Computed values

compound; space group; case; method; result
CoNiFe6; Cmmm, no. 65; -; PET-OMat-S (machine-learned potential); bulk modulus 156 GPa
Cs2NaScCl6 double perovskite; -; +2% biaxial strain in the (001) plane; hybrid DFT (HSE06); calculated band gap 5.5 eV
Mn2Au3; I4/mmm, no. 139; +2% biaxial strain in the (001) plane; DFT (PBEsol); "lattice constant a 3.379 Å; lattice constant c 14.19 Å; density 14.37 g/cm³; mean distance to the nearest neighbour 2.738 Å; shortest distance from Mn to its first shell of neighbours 2.727 Å; longest distance from Mn to its first shell of neighbours 3.379 Å"
Rb3NbTe4; I-43m, no. 217; -; hybrid DFT (HSE06); energy of formation -0.9 eV/atom